Computed values

PBEsol at r2SCAN's lattice run on cubic MgO [No. 225], carbon-for-oxygen substitution (C_O), charge -2, Oh symmetry finished: average distance between the defect C atom and 6 neighboring Mg atoms = 2.058 Å